First-principles data

heavily thallium-doped 4H-SiC (P6_3mc) with 1.56% carbon-site substitution (7.6×10²⁰ cm⁻³), neutral-dopant supercell, h-site adjacent to 4 Si atoms, cell held at the pristine r2SCAN lattice, point symmetry 3m at the site | DFT-r2SCAN (remark: not checked against measurements; another form is close in energy, and other methods may prefer it) | mean nearest-neighbor distance of Tl 2.297 Å | shortest nearest-neighbor distance of Tl 2.283 Å | longest nearest-neighbor distance of Tl 2.302 Å | displacement of Tl from the lattice site 0.05 Å | magnetic moment per dopant 0.99 μB | mean nearest-neighbor distance of the replaced atom in the undoped host 1.886 Å